Calculated properties

a shorted capacitor of polar (Pca21) Hf0.5Zr0.5O2 (001) between Si-ended CoSi2(001) electrodes (8 cation planes thick, ordered alloy, fluorite-type CoSi2 strained to fit the film, abrupt single-domain model, polarization counted from cubic fluorite, with 1/2 O added and 1/2 H added for each outermost cation at its top interface, polarized away from the top interface) was studied in r²SCAN+rVV10 (remark: not checked against measurements; the electrode is strained by up to 5.1%; an electrode reconstructed), where its out-of-plane polarization in the film's middle as a share of the bulk's equals 85 %.
Within PW6B95-D3(BJ)//ωB97X-D3(BJ), the gas-phase silylation Sc(acac)3 + SiH4 → Sc(SiH3)(acac)2 + Hacac (Hacac: acetylacetone (enol), acac: acetylacetonate) (remark: not checked against measurements; the saddle lies below the separated products) is found to have an activation enthalpy at 298 K (from separated reactants, singlet path) of 199.5 kJ/mol.
Within HISS, an O vacancy with added 2 H near the interface of monoclinic HfO2(001) on amorphous SiO2 (6.2 Å into the amorphous SiO2 from interface 1) (remark: one site in one model; the passivant doesn't stay bonded at the defect; includes a wider rearrangement of the stack; an unsure charge correction; the same calculation in HSE06 missed its lab check) is found to have a transition level above valence band of monoclinic HfO2 (+4/0) of 3.71 eV.
Within PBEsol on r²SCAN geometries, Pd diffusing by the vacancy mechanism in Ru<sub>2</sub>Al<sub>3</sub> [I4/mmm] (on the Ru sublattice, in a pair with one Ru vacancy) (remark: the same calculation in r2SCAN missed its lab check; an upper bound) is found to have an activation energy of diffusion at a fixed vacancy concentration of 3.15 eV.
An O atom (bonded to 2 In and 1 Ga; 3.17 Å from the defect) at an O vacancy (charge +2; the missing O was bonded to 1 In and 2 Ga; nearest metals In at 2.2 Å, Ga at 2.4 Å, Ga at 3.2 Å, In at 3.7 Å and Ga at 3.8 Å) in a-InGaZnO (In:Ga:Zn = 3:2:1) was studied in r²SCAN (remark: not checked against measurements; a learned potential made the glass; without the cell's charged background, about 0.2 eV higher per unit of positive charge; with the core hole its sign may differ), where its initial-state O 1s binding-energy shift (relative to its element's mean in the defect-free film) equals -0.36 eV and its initial-state O 1s binding-energy shift (relative to the same atom without the defect) equals 0.00 eV.
Within HSE06 on r²SCAN geometries, an O atom (bonded to 2 In and 1 Ga; 2.58 Å from the defect) at an O vacancy with one H 2.0 Å away (charge -1; as H on metal; the missing O was bonded to 1 In and 2 Ga; the metals nearest to the vacant site are In at 1.5 Å, Ga at 2.0 Å, Ga at 2.6 Å, Zn at 3.3 Å and Ga at 3.4 Å) in a-InGaZnO (In:Ga:Zn = 2:3:1) (remark: such values missed their lab check; a learned potential made the glass; it may ionize in a larger cell; metals trap two of the electrons, and in HSE06 such forms are almost never as stable as charge +1) is found to have a quadrupole coupling C_Q of ¹⁷O of 5.33 MHz.
One impact of a neutral 50 eV Ar atom on bare m-HfO<sub>2</sub>(-111) surface (incident at 75° from the normal, on a line that passes 0.52 Å from O at the top and 1.84 Å from Hf 0.9 Å below the top, slab at 0 K, depths below the host's highest atom, negative above it) was studied in r²SCAN molecular dynamics (remark: one trajectory, not a mean), where its kinetic energy of the projectile (at 25.9 fs) equals 50.08 eV, its kinetic energy of the projectile (at 30.1 fs) equals 50.07 eV, its kinetic energy of the projectile (at 46.9 fs) equals 48.46 eV, its kinetic energy of the projectile (at 57.9 fs) equals 28.26 eV, its kinetic energy of the projectile (at 61.3 fs) equals 22.65 eV and its kinetic energy of the projectile (at 86.9 fs) equals 21.05 eV.
Within RPBE//rev-vdW-DF2, the reaction CH3CH2OH* → CH3CH2O* + H* on Rh(111) precovered with 1.3 hfac per nm² (1.57 nm² cell, hfac: hexafluoroacetylacetonate) is found to have an activation barrier from the adsorbed reactant of 1.25 eV and a reverse activation barrier from the separately adsorbed products of 1.17 eV.